formula  space group  case  method  result
LaScBi₂O₆  No. 146  substitutional cadmium on the bismuth site (CdBi) (site 2 of 2), substitution level 1/6  r²SCAN  lattice constant a 5.932 Å; lattice constant c 14.92 Å; mean distance from the doped site to its 6 nearest neighbours 2.393 Å; change in volume per atom -2.899 %
ScSbSeTe₂  -  substitutional bismuth on the selenium site (BiSe) in a sheet, substitution level 1/4  r²SCAN  lattice constant a 4.099 Å; lattice constant b 7.426 Å; height between the outermost atoms 7.003 Å; mean distance from the doped site to its 3 nearest neighbours 3.013 Å; change in area per atom 0.568 %
RuFeAl₂  No. 225  -  GGA-PBEsol  lattice constant a 5.845 Å; density 7.014 g/cm³; mean distance to the nearest neighbour 2.531 Å; shortest distance between two atoms 2.531 Å
Mo₃SnS₆Se₂  No. 156  substitutional nitrogen on the sulfur site (NS) (site 2 of 6), substitution level 1/18  r²SCAN+rVV10  lattice constant a 3.301 Å; lattice constant c 24.77 Å; mean distance from the doped site to its 3 nearest neighbours 2.025 Å; change in volume per atom -1.377 %